Computed values

hexagonal K4Na2AsBi (space group P-6m2) / r²SCAN / lowest optical phonon frequency at Γ (imaginary shown as negative): 42.01 1/cm
trigonal SrWF6 (space group P312) / GGA-PBEsol / lowest optical phonon frequency at Γ (imaginary shown as negative): 54.13 1/cm
tetragonal WRh2Ni (space group I4/mmm) / r²SCAN / lowest optical phonon frequency at Γ (imaginary shown as negative): 146.0 1/cm
hexagonal NiCo2Sn2 (space group P-6m2) / PET-OMat-S (machine-learned potential) (remark: not the ground state) / lowest optical phonon frequency at Γ (imaginary shown as negative): 72.47 1/cm
In2BiSbSe4 (space group P2/m), +1.6% biaxial strain in the (001) plane / r²SCAN / lowest optical phonon frequency at Γ (imaginary shown as negative): -57.86 1/cm
tetragonal MnCo2Pd (space group P4mm) / GGA-PBEsol / lowest optical phonon frequency at Γ (imaginary shown as negative): 121.9 1/cm
trigonal ZrRuBr6 (space group P31m) / vdW-DF2 / lowest optical phonon frequency at Γ (imaginary shown as negative): 56.64 1/cm
orthorhombic Ru5Ag3 (space group Amm2) / GGA-PBEsol / lowest optical phonon frequency at Γ (imaginary shown as negative): 61.50 1/cm / λ: 0.595 / mean free path of electrons at room temperature: 1.939 nm